Within SevenNet-l3i5 (machine-learned potential), MoPd7 in I4/mmm is found to have a ΔHf of -0.08 eV/atom.
Within r2SCAN, Co4TaNbTi2Si4 in #25 is found to have a theoretical band gap of 0.00 eV.
Pt2FeTi in #139 was studied in PBEsol, where its lowest Γ-point phonon frequency excluding acoustic modes (imaginary reported as negative) equals 106.3 cm^-1.
the (110) BeGeSb2 surface in #122 (slab thickness = 8.2 Å) was studied in HISS (remark: doubtful: it includes the strain energy of another functional's geometry), where its E_surf equals 0.83 J m-2.
Within HISS+SOC, the (010) Al2ZnBa2 surface in #71 (slab thickness = 13.7 Å) is found to have a vacuum work function of 3.09 eV.
Within optB88-vdW, neutral Ag_Pd in AgPd2Se4 in #227 (56 atoms/cell) is found to have an electronic density of states near the Fermi level (within about 0.4 eV) of 0.497 states/eV per atom.
the (10-10) D019 SnTi3 surface in #194 (slab thickness = 15.2 Å) was studied in r2SCAN, where its electronic density of states near the Fermi level (within about 0.2 eV) equals 1.215 states/eV per atom.
Within PET-OMAD-S (machine-learned potential), CuBSSe in #9 is found to have a mean atomic volume of 15.1 Å3/atom.
Ag substituting for Mg in MgCu2 in P63/mmc (1 in 12) was studied in GAM, where its electronic density of states near the Fermi level (within about 0.4 eV) equals 0.356 states/eV per atom.
Cu4AgNi3 in #25 was studied in HSE03 (remark: doubtful), where its mean atomic volume equals 12.7 Å3/atom.
Within r2SCAN, Fe_Ta (site 2 of 2) in Ta4SrO11 in #182 (1/8 substitution) is found to have a total spin moment per cell of 3 μ_B and a maximum local spin moment of 2.451 μ_B.
Neutral v_Se (site 1 of 3) in Pt2HfS3Se3 in #156 (36 atoms/cell) was studied in r2SCAN+D3(BJ), where its theoretical maximum gap around the Fermi energy equals 0.305 eV and its theoretical HOMO-LUMO gap equals 0.305 eV.
Cu2GeS2Se in #44 was studied in r2SCAN, where its mean atomic volume equals 19.3 Å3/atom.
Within TASK, neutral H_i in Nb3TiC2N2 in #160 (32 atoms/cell) is found to have an electronic density of states near the Fermi level (within about 0.4 eV) of 0.275 states/eV per atom.
the (11-20) IrB3 surface in #187 (slab thickness = 8.7 Å) was studied in r2SCAN, where its electronic density of states near the Fermi level (within about 0.2 eV) equals 0.385 states/eV per atom.
Cl_F (site 5 of 5) in AgSeF5 in #9 (5% Cl doping) was studied in PBEsol, where its lattice parameter a equals 9.048 angstrom, its unit-cell parameter b equals 7.112 angstrom, its length of lattice vector c equals 8.425 angstrom and its volume change per atom equals 11.20 %.
Zn2AuZr in #225 was studied in PBEsol, where its electronic density of states near the Fermi level (within about 0.2 eV) equals 0.503 states/eV per atom, its Fermi velocity averaged over the Fermi surface equals 4.428 10⁵ m/s, its GH equals 41.94 GPa, its Hill-averaged Young's modulus equals 114.1 GPa, its elastic tensor component C11 equals 173.8 GPa and its elastic tensor component C12 equals 116.8 GPa.
Within r2SCAN+SOC, Al_Ge in GeSi4C4Sn in #8 (1/5 substitution) (remark: doubtful: it includes the strain energy of another functional's geometry) is found to have a substitution energy E_sub of 0.15 eV.
Neutral v_Si (site 3 of 9) in SnGe4Si9 in #160 (42 atoms/cell) was studied in r2SCAN, where its maximum host-atom displacement Δr_max equals 1.807 angstrom.
Within LDA, Sb_Nb (next to 3 C) in Al2Nb4CN in #164 (25% Sb doping) is found to have an electronic density of states near the Fermi level (within about 0.4 eV) of 0.502 states/eV per atom.
Neutral Pd_Cu (site 2 of 2) in Cu6Pd6Ca in #12 (supercell size: 26 atoms, reference: pure elements) was studied in PBEsol, where its E_form equals 0.27 eV.
the (10-11) hexagonal yttrium disilicide surface (slab thickness = 13.1 Å) was studied in HISS, where its vacuum work function equals 4.08 eV. In experiments on YSi2 (phase not stated), the work function is 3.26 eV.
Within HSE06, a (010) slab of PdAg2F4 (around 9 Å in thickness, indices relative to the ordered structure's axes, outermost F exchanged for H) is found to have a theoretical direct band gap of 2.921 eV.
Within PET-OMAD-S (machine-learned potential), the (001) Al2PtBa surface in #63 (slab thickness = 11.0 Å) is found to have an E_surf of 0.97 J m-2.